Computed values

1. ScTa$_2$O$_5$N (P2$_1$/c, #14): HSE06 hybrid DFT calculated least direct gap 3.81 eV, density 8.61 g/cm³, energy above competing phases 26 meV/atom
2. BaAl$_3$O(BO$_3$)$_3$ (P2$_1$3, #198): r2SCAN meta-GGA energy of formation -2.98 eV per atom
3. Pb$_2$TiO$_4$ (P4$_2$/mbc, #135): HSE06 hybrid DFT calculated least direct gap 2.80 eV
4. Nd3AsSe3 (I4132): r2SCAN+rVV10 bulk modulus 50 GPa
5. TiNb$_3$O$_4$ (Pm$\bar{3}$n, #223): r2SCAN meta-GGA net moment 0.00 μB per atom
6. TaFeIr2Al2 (P-3m1): r2SCAN meta-GGA largest atomic moment 1.75 μB, magnetisation 0.00 T, size of the spin polarisation at Fermi level 0.00 %, lead of parallel spins over the best other order -56 meV per magnetic atom
7. ordered Sr$_{0.25}$Ca$_{0.75}$TiO$_3$ (Pm, #6): r2SCAN meta-GGA density 4.31 g/cm³, energy above competing phases 10 meV/atom, cohesive energy 6.48 eV/atom
8. CsTlTe$_2$ (C2/c, #15): r2SCAN+rVV10 bulk modulus 15 GPa
9. Ba$_4$CuScHf$_2$O$_9$Se (P4/nmm, #129): r2SCAN meta-GGA volume 16.1 Å³ per atom
10. BaSrAl2Ge2N6 (Pmc21), (110) surface, against: GaN: r2SCAN meta-GGA (remark: about 0.9 eV more on a face of like energy) semilocal ionisation energy 2.66 eV, semilocal electron affinity 0.08 eV
11. IrAsS (Pca21): HSE06 hybrid DFT calculated band gap 2.24 eV
12. CuMg(OH)4 (P21/c), (103) surface: r2SCAN+U+rVV10 (remark: perhaps lowered by a distortion) surface energy 0.47 J/m²
13. Au3Ti6N4 (P3m1): r2SCAN meta-GGA net moment 0.00 μB per atom
14. Be$_4$Si$_3$BC$_3$N (P6$_3$mc, #186): HSE06 with spin-orbit coupling calculated band gap 1.61 eV
15. LiAlHf$_2$N$_4$ (Pc, #7): HSE06 hybrid DFT calculated band gap 3.73 eV
16. Pd$_5$Cu$_2$Ga (Pbam, #55): r2SCAN meta-GGA energy of formation -0.33 eV per atom
17. CrVO4-type indium(III) phosphate: G0W0 from r2SCAN, before the exciton calculated band gap by G0W0, before the exciton 5.73 eV
18. Cd2InSbO6 (R3): HSE06 hybrid DFT calculated band gap 2.64 eV
19. Mo$_3$Ru (Pm$\bar{3}$n, #223), (111) facet: r2SCAN meta-GGA work function 4.16 eV
20. Ti$_6$Fe$_7$Al$_{16}$ (Fm$\bar{3}$m, #225): r2SCAN meta-GGA shear modulus 84 GPa, Young's modulus 205 GPa
21. Ni4GaN (Cmmm): r2SCAN meta-GGA (remark: the magnetic order is undecided) net moment 0.00 μB per atom
22. MgPdTe (F$\bar{4}$3m, #216): r2SCAN with spin-orbit coupling inversion energy by r2SCAN (negative if inverted) -1.41 eV
23. Cs$_3$BiS$_3$ (P2$_1$3, #198): r2SCAN meta-GGA energy of formation -1.14 eV per atom
24. Mn3(PO4)2 (P21/c), (10-4) surface: r2SCAN+U surface energy 0.60 J/m²
25. SbSe$_2$ (P$\bar{3}$m1, #164): r2SCAN+rVV10 density 5.83 g/cm³, cohesive energy 2.92 eV/atom, states at Fermi level 0.523 per eV per atom
26. Sr$_6$Ca$_2$As$_2$Te$_5$ (R$\bar{3}$m, #166): r2SCAN+rVV10 energy of formation -1.82 eV per atom
27. Mn$_3$FeCo$_4$Sb$_2$ (R$\bar{3}$m, #166), (10$\bar{1}$7) facet: r2SCAN meta-GGA work function 4.08 eV
28. NaCaOF (P4/mmm, #123): r2SCAN meta-GGA shear modulus 58 GPa, Young's modulus 142 GPa
29. MoB-type tungsten monoboride, (112) facet: r2SCAN meta-GGA adsorption energy of H by r2SCAN -0.21 eV, adsorption energy of NH2 by r2SCAN -0.65 eV, adsorption energy of H less that of NH2 by r2SCAN 0.44 eV
30. Sr3SnS (Pnma): HSE06 hybrid DFT calculated least direct gap 1.18 eV, calculated band gap with spin-orbit coupling 1.10 eV
31. Na2Li2Rh4Pd8Ge3Si3 (C2/m): r2SCAN meta-GGA net moment 0.00 μB per atom
32. Ba$_2$CaAs$_2$ (P2$_1$/c, #14), neutral V$_\text{Ca}$, Ca-rich: r2SCAN+rVV10 defect formation energy 4.23 eV